{"formula": "diffusion of the pair of substitutional Nb and a vacancy on Al sites along the Σ5 (310)[001] symmetric tilt grain boundary in CsCl-type IrAl", "xc": "r²SCAN", "remark": "not checked against measurements", "segregation energy of the defect from the IrAl lattice interior (negative = trapped at the boundary) [eV]": -1.51}